## sphalerite (zinc sulfide)
PBE+D3(BJ) results
density: 4.162 g/cm³
mean distance to the nearest neighbour: 2.329 Å
lattice constant a: 5.377 Å
shortest distance from Zn to another atom: 2.329 Å
measured: density 4.09 g/cm³ (α, cubic, 293 K), a = 5.41 Å (cubic, 300 K)

## tetragonal ordered GaP$_{0.5}$As$_{0.5}$ (space group P-4m2)
PBE+D4 results
shear modulus (Hill average): 47.86 GPa
Young's modulus (Hill average): 119.1 GPa
elastic constant C11: 150.9 GPa
elastic constant C12: 26.71 GPa
elastic constant C13: 55.75 GPa

## monoclinic sodium manganese nickel oxide Na$_{5}$Mn$_{2}$Ni$_{5}$O$_{12}$ (space group C2)
PBE+U results
lattice constant a: 5.222 Å
lattice constant b: 9.255 Å
lattice constant c: 10.19 Å
β of the conventional cell: 97.70 °

## hexagonal ordered Sn$_{0.5}$Ge$_{0.5}$ (space group P6$_{3}$mc)
GGA-PBE results
energy relative to the P2/c structure: -115.6 meV/atom

## cubic manganese zinc iron oxide MnZnFe$_{4}$O$_{8}$ (space group F-43m)
PBE+U results
largest spin moment on one atom: 4.470 μB

## MgCuSn (space group F-43m)
GGA-PBE results
lowest optical phonon at the zone centre (negative if imaginary): 154.5 cm⁻¹

## monoclinic ScInSi$_{2}$O$_{7}$ (space group C2), (010) plane strained biaxially by -1%
SevenNet-l3i5 (machine-learned potential) results
energy relative to the unstrained cell: 1.795 meV/atom
mean in-plane stress, positive in tension: -2.383 GPa

## trigonal Ge$_{2}$Al$_{2}$O$_{5}$ (space group P-3m1), at the lattice parameters of Ge$_{2}$Ga$_{2}$O$_{5}$
HSE results
calculated smallest direct gap: 1.624 eV

## GeS, sheet
GGA-PBE results
ionization potential: 5.1 eV

## PdCoO$_{2}$ delafossite
vdW-DF results
volume: 11 Å³/atom

## orthorhombic europium chromium carbide Eu$_{2}$CrC$_{4}$ (space group Ibam)
PBE+U results
volume: 16 Å³/atom

## hexagonal PbCdSSe (space group P6$_{3}$mc), uniaxially strained by -1.5% along [0001]
GGA-PBE results
energy relative to the unstrained cell: 1.332 meV/atom
uniaxial stress, positive in tension: -0.884 GPa

## nickeline (nickel arsenide) (space group P6$_{3}$/mmc), at 7.5 gigapascals
PET-OMat-S (machine-learned potential) results
lowest optical phonon at the zone centre (negative if imaginary): 143.8 cm⁻¹

## L12-ordered Fe$_{3}$Au
DFT-LDA results
remark: doubtful: it includes the strain energy of another functional's geometry
formation energy: 0.2 eV/atom

## B8 barium oxide, (0001) plane strained biaxially by -1%
r²SCAN results
energy relative to the unstrained cell: 2.142 meV/atom
mean in-plane stress, positive in tension: -1.694 GPa

## Hf₂SrBaS₆ (space group P6̄m2)
GGA-PBE results
volume: 25 Å³/atom